Simulation summary

Calculations on tetragonal Ni₂MnSi in #123 with r²SCAN yield a magnitude of e²qQ/h at the Mn site of 34.3 MHz, a highest-frequency Mn NQR line of 10.3 MHz, a main component Vzz of the EFG tensor at Si of 1.33 ×10²¹ V/m² and a η of the EFG at Si of 0.51.

Calculations on tetragonal BaMg₂AgSi in #107 with r²SCAN yield a magnitude of e²qQ/h at the Mg site of 4.39 MHz, a highest-frequency Mg NQR line of 1.21 MHz, a main component Vzz of the EFG tensor at Ag of -9.89 ×10²¹ V/m², a η of the EFG at Ag of 0.00, a main component Vzz of the EFG tensor at Si of 2.35 ×10²¹ V/m² and a η of the EFG at Si of 0.00.

With r²SCAN, we obtain for trigonal BiNb₆Te₈ in #147 a magnitude of e²qQ/h at the Nb site of 21.9 MHz and a highest-frequency Nb NQR line of 3.41 MHz.

Calculations on orthorhombic C₈H₆ClNO₂ in #19 with r2SCAN+rVV10 yield a magnitude of e²qQ/h at the Cl site of 69.4 MHz and a highest-frequency Cl NQR line of 34.8 MHz.

Calculations on monoclinic YCu₂As₂O₄Te₂ in #12 with r²SCAN yield a magnitude of e²qQ/h at the O site of 5.02 MHz, a highest-frequency O NQR line of 1.44 MHz, a main component Vzz of the EFG tensor at Te of 7.74 ×10²¹ V/m² and a η of the EFG at Te of 0.88.

Calculations on CoNb2O6 in Pbcn with r2SCAN+U yield a magnitude of e²qQ/h at the Nb site of 56.7 MHz and a highest-frequency Nb NQR line of 9.39 MHz.

Calculations on monoclinic Cs₂KMn₃F₁₂ in #15 with r2SCAN+U yield a magnitude of e²qQ/h at the K site of 1.91 MHz and a highest-frequency K NQR line of 1.00 MHz.

With r2SCAN+U, we obtain for tetragonal CuMgO₂ in #141 a magnitude of e²qQ/h at the Mg site of 2.91 MHz, a highest-frequency Mg NQR line of 0.842 MHz, a main component Vzz of the EFG tensor at O of -4.05 ×10²¹ V/m², a η of the EFG at O of 0.23, a magnitude of e²qQ/h at the O site of 2.51 MHz and a highest-frequency O NQR line of 0.745 MHz.

Calculations on tetragonal Ti₉NbZn₂ in #123 with r²SCAN yield a magnitude of e²qQ/h at the Zn site of 2.65 MHz and a highest-frequency Zn NQR line of 0.794 MHz.

With r²SCAN, we obtain for orthorhombic Sc₃PdGa₂AlGe₂ in #38 a magnitude of e²qQ/h at the Ga site of 23.0 MHz, a highest-frequency Ga NQR line of 12.0 MHz, a main component Vzz of the EFG tensor at Al of -2.06 ×10²¹ V/m², a η of the EFG at Al of 0.29, a magnitude of e²qQ/h at the Al site of 7.30 MHz and a highest-frequency Al NQR line of 2.16 MHz.

Calculations on hexagonal CaNi₂Cu₃ in #191 with r²SCAN yield a magnitude of e²qQ/h at the Ni site of 3.89 MHz, a highest-frequency Ni NQR line of 1.95 MHz, a main component Vzz of the EFG tensor at Cu of 4.35 ×10²¹ V/m², a η of the EFG at Cu of 0.70, a magnitude of e²qQ/h at the Cu site of 23.2 MHz and a highest-frequency Cu NQR line of 12.5 MHz.

Calculations on cubic SrCaHfTiO₆ in #216 with r²SCAN yield a magnitude of e²qQ/h at the O site of 0.513 MHz and a highest-frequency O NQR line of 0.154 MHz.